Calculated properties

r2SCAN+rVV10 run on low-cristobalite SiO₂(101) (single-silanol coverage: 4.9 nm⁻²), band of the C-C stretch of CH bonded to two C and Hf (mixed with the rock of CH3 bonded to N; skeletal bend at Hf bonded to five C, two N and O; the lower in wavenumber of 2 such; one mode per cell) at the reacting site before the step O-Hf(C5H5)(NMe2)2* → O-HfH(C5H5)(NMe2)* + MeN=CH2 (earlier: HfCp(NMe2)3 binds at O-H and loses NMe2 as HNMe2), 1.6 nm² cell (remark: not checked against measurements) finished: I_IR per cell (E ⊥ surface) = 2.0 km/mol
DFT (PBEsol) run on otherwise H-covered Si(001)-2×1, band of the antisymmetric Si-H stretch of SiH2 bonded to two Si (one mode per cell) at the reacting site after the step Si2H6(g) → Si2H5* + H* (at the two atoms of one dimer (bare Si and bare Si)), 2.4 nm² cell (remark: not checked against measurements; the product may have lower forms; rough, from few k-points) finished: in-plane infrared intensity I_x + I_y per cell = 40 km/mol
DFT (PBEsol) run on amorphous Si₃N₄ with 4.3 NH₂/nm² and 4.3 NH/nm², band of the bend of NH bonded to two Si (the 2nd highest in wavenumber of 3 such; 3 modes per cell), 1.2 nm² cell (remark: not checked against measurements; one small patch, and a learned potential made the glass; rough, from few k-points) finished: in-plane infrared intensity I_x + I_y per cell = 1300 km/mol
rev-vdW-DF2 run on surface-hydroxylated α-Al₂O₃(0001) with bridge-bonded OH at an areal density of 15.3 nm⁻², band of the bend of OH bonded to two Al (the 3rd highest in wavenumber of 4 such; 2 modes per cell) at the reacting site before the step O-H* + SiMe3Cl → O-SiMe3* + HCl, 1.4 nm² cell (remark: not checked against measurements; less sure, as it couples to atoms that were held) finished: I_IR per cell (E ⊥ surface) = 4.2 km/mol
r2SCAN+rVV10 run on hydroxylated monoclinic HfO2(-111), with 2.3 terminal OH and 2.3 bridging OH per nm², band of the N-H stretch of NH bonded to C and Hf (one mode per cell) at the reacting site after the step OH* + aniline → NHPh* + H2O, 1.3 nm² cell (remark: not checked against measurements; the product may have lower forms) finished: I_IR per cell (E ⊥ surface) = 1.4 km/mol
rev-vdW-DF2 run on (2×1)-reconstructed Ge(100) surface with each dimer atom capped by a single H, band of the bend of GeH bonded to three Ge (6 modes per cell) at the reacting site before the step Ge-H* + MoO2Cl2 → Ge-MoO2Cl* + HCl, 1.3 nm² cell (remark: not checked against measurements) finished: I_IR per cell (E ⊥ surface) = 0.6 km/mol